First-principles data

amorphous InGaZnO4 surface at a coverage of 6.9 OH per nm², surface Ga atom (bonded to 4 O, and to O of the adsorbate; 2.6 Å below the adsorbate-free surface's top heavy atom) beside intact adsorbed EtOH, coverage 0.86 per nm²; r²SCAN ΔSCF on r²SCAN+rVV10 geometries (remark: its lab check passed, but had no case like this; one small patch, and a learned potential made the glass; the surface is metastable, as it has a lower form; its calibration, in a metal, may not carry over); E_B(Ga 2p3/2) (adsorbate-free surface E_vac = 0, calibrated to one experimental line): 1122.21 eV
monoclinic (P21/c) Hf0.5Zr0.5O2 with uncompensated vacancies on 1.56% of the O sites, stress-free, one quasi-random Hf16Zr16O63 cell; r²SCAN+rVV10; density (ρ): 7.995 g/cm^3; effective polar optical phonon frequency: 351 cm⁻¹